Calculated properties

At the RPBE//rev-vdW-DF2 level, the surface reaction Ru(cyclo[CCHCHCHCH])(ads) → Ru(ads) + cyclo[CCHCHCHCH](ads) on RuAl(110) (Al/Ru termination) (remark: an adsorbate's ring lies on the surface, and has nearly left its metal; no saddle, and the path may rise further) shows an Ea along the proposed path (from the adsorbed reactant) of 1.73 eV.